According to r2SCAN meta-GGA, gadolinium indate (GdInO3) [P63cm] has a formation enthalpy of -2.80 eV atom⁻¹.
According to a fit to the RPA's screening (on r²SCAN's bands), C6ON4 [P21/c] has an inverse screening radius of 1.32 Å⁻¹.